CdHfBi (space group Fmmm) by r2SCAN meta-GGA -> average volume per atom 24.8 Å³/atom
Mn5Ge (space group Cmmm) by GGA-PBEsol (remark: doubtful) -> bulk modulus K 210 GPa
Mg2Cd3Se2Te3 (space group Imm2), neutral vacancy on the Te sublattice (VTe) (next to 2 Cd and 2 Mg), supercell size: 30 atoms by HSEsol -> computed max. energy gap near E_F 1.830 eV, computed HOMO-LUMO gap 1.830 eV
Mg3NbIr4 (space group P4/mmm), Pb substituting for Mg (site 3 of 3), 1 in 12 by r2SCAN meta-GGA -> substitutional energy 1.58 eV
BaLaNO (space group Pmc21) by GGA-PBEsol -> VRH shear modulus G 12.40 GPa, isotropic Young's modulus in the Voigt–Reuss–Hill (VRH) scheme 34.63 GPa, Hill-averaged Poisson ratio 0.397
TiSi2 (space group P3212), substitutional Pb impurity at the Si site (PbSi), site fraction 1/18 by PET-OMat-S (machine-learned potential) -> substitutional energy 2.44 eV
Pb5Se3Te2 (010) surface (space group Immm), slab thickness = 12.5 Å by DFT-LDA -> EA 3.95 eV
Cu3AsS4 (space group P-43m), substitutional Sn impurity at the As site (SnAs), site fraction 1/4 by HSE06 hybrid DFT -> electronic density of states near the Fermi level (within about 0.4 eV) 0.231 states/eV per atom
D019 WIr3, substitutional In impurity at the W site (InW), site fraction 1/6 by r2SCAN meta-GGA -> electronic density of states near the Fermi level (within about 0.4 eV) 0.434 states/eV per atom
PdFeCl4 (space group I-4), substitutional Cr impurity at the Fe site (CrFe), site fraction 1/4 by DFT-LDA (remark: doubtful: the moment doesn't fit the electron count, so bands are partly filled on this k-mesh) -> net spin magnetisation per cell 14.63 Bohr magnetons, largest atomic spin magnetic moment 3.446 Bohr magnetons
Gd2CCl (11-20) surface (space group R-3m), slab thickness = 5.5 Å by HSE06 hybrid DFT -> work function 2.78 eV
Sc4SiGeO10 (space group I-4m2) by MGGAC -> reciprocal of the direction-averaged inverse hole effective mass 2.038 m₀
ZnGaAsS (11-20) surface (space group R3m), slab thickness = 17.6 Å by r2SCAN+D3(BJ) -> computed minimum direct band gap 1.870 eV
NaZr2TiF11 (space group C2/m), neutral vacancy on the F sublattice (VF) (site 2 of 5), supercell size: 30 atoms by PBEsol+DMFT -> maximum long-time d-shell magnetic moment in the paramagnetic phase 1.963 Bohr magnetons, largest instantaneous d-shell moment m_inst 2.038 Bohr magnetons
MgTi4O8 (space group F-43m) by GGA-PBEsol -> computed E_g 0.00 eV
MgScPt4Si2 (space group Amm2), substitutional Au impurity at the Pt site (AuPt) (site 2 of 2), site fraction 1/12 by r2SCAN+SOC (remark: doubtful: it includes the strain energy of another functional's geometry) -> substitutional energy 0.90 eV
BaTeO4 (001) surface (space group P21/c), slab thickness = 6.8 Å by MGGAC -> computed minimum direct band gap 3.691 eV
Pd3Se4 (space group C2/m) by PET-OMAD-S (machine-learned potential) -> average volume per atom 18.8 Å³/atom
Ge2Sb4Se3Te5 (space group R3m) by rVV10 -> stiffness matrix element C33 43.02 GPa, stiffness matrix element C44 24.55 GPa, Hill-averaged Poisson ratio 0.264
Co2ZnAl3 (space group P4/mmm) by GGA-PBEsol -> stiffness matrix element C13 121.6 GPa, stiffness matrix element C33 134.5 GPa, stiffness matrix element C44 89.05 GPa, largest atomic spin magnetic moment 0.288 Bohr magnetons, Hill-averaged Poisson ratio 0.323, aggregate compressional wave velocity V_P 5.916 km/s
CdZn4S2Te3 (space group R3m) by Stillinger-Weber (force field) -> VRH shear modulus G 31.46 GPa, isotropic Young's modulus in the Voigt–Reuss–Hill (VRH) scheme 82.74 GPa, stiffness matrix element C11 130.1 GPa, stiffness matrix element C12 59.06 GPa, stiffness matrix element C13 46.30 GPa, stiffness matrix element C33 111.7 GPa
Ag8Al (100) surface (space group I4/mmm), slab thickness = 17.1 Å by HISS -> computed E_g 0.00 eV
MgZnSc4Se8 (space group F-43m) by rev-vdW-DF2 -> average electron effective mass 0.24 m₀
rhombohedral Sb, Au at a substitutional site (AuSb), 6.25% Au doping by r2SCAN meta-GGA -> electronic density of states near the Fermi level (within about 0.4 eV) 0.374 states/eV per atom
Nb2RuPd5 (space group Pbam), neutral vacancy on the Ru sublattice (VRu), 32 atoms per supercell, pure elements as reference by r2SCAN meta-GGA -> formation energy E_f 2.43 eV
Zn3V2O8 (space group Cmce), Ca substituting for V, 1 in 4 by DFT-LDA (remark: doubtful: it includes the strain energy of another functional's geometry) -> substitutional energy 6.13 eV
Pt2Au13 (space group P-1), neutral vacancy on the Au sublattice (VAu) (site 6 of 7), supercell size: 30 atoms by HSE06 hybrid DFT -> electronic density of states near the Fermi level (within about 0.4 eV) 0.247 states/eV per atom
GaN (space group P42/mnm), neutral vacancy on the Ga sublattice (VGa), 32-atom supercell, Ga-rich conditions by r2SCAN+rVV10 -> formation energy E_f 7.50 eV
UIr3 (space group Pm-3m), (111) surface, 6.9 Å film by MVS -> work function 4.19 eV
Ta12FeOsRu2 (space group Cm) by optPBE-vdW -> average volume per atom 16.9 Å³/atom
In5Al2As6Sb (space group Cm), neutral H interstitial, 28-atom cell, from the pure elements by OFR2 (remark: doubtful: it includes the strain energy of another functional's geometry) -> formation energy E_f 1.58 eV
RuIr2Cu2Al4 (space group C2) by GGA-PBEsol -> electronic density of states near the Fermi level (within about 0.4 eV) 0.644 states/eV per atom